Calculated properties

Co2BeSi [P21] by r2SCAN meta-GGA (remark: the magnetic order is undecided) -> net magnetization 0.24 μB/atom
Sr₂FeTiO₆ [No. 123] by r2SCAN+U -> E_form -2.84 eV/atom
KPtO₂ [No. 63] by r2SCAN meta-GGA -> average volume per atom 19.3 Å³ per atom
Cr2B2O5 [P-1] by r2SCAN+U -> theoretical density 3.64 g/cc